Calculated properties

[the Wannier-Mott model (on r²SCAN's masses and permittivity)] Zn2SrOTe2 (R3m) (remark: by the Wannier-Mott model): calculated exciton binding energy E_b accounted for in the optical band gap = 0.04 eV
[the Wannier-Mott model (on r²SCAN's masses and permittivity)] GaLaN2 (P21/c) (remark: by the Wannier-Mott model): calculated exciton binding energy E_b accounted for in the optical band gap = 0.15 eV
[the Wannier-Mott model (on r²SCAN's masses and permittivity)] antifluorite Be2C (remark: by the Wannier-Mott model): calculated exciton binding energy E_b accounted for in the optical band gap = 0.05 eV
[the Wannier-Mott model (on r²SCAN's masses and permittivity)] Ti4Hg3SrO12 (R-3) (remark: by the Wannier-Mott model): calculated exciton binding energy E_b accounted for in the optical band gap = 0.21 eV